DFT results

| Crystal | System | Method | Remark | ¹⁷O quadrupole coupling constant (C_Q) [MHz] |
|---|---|---|---|---|
| non-crystalline InGaZnO₄ formed by cooling at 3 kelvin per picosecond | O atom (bonded to 1 In, 1 Ga and 1 Zn at 1.83 to 2.10 Å), quenched sample no. 7, free of defects | HSE06 on r2SCAN geometries | such values missed their lab check; a learned potential made the glass | 5.08 |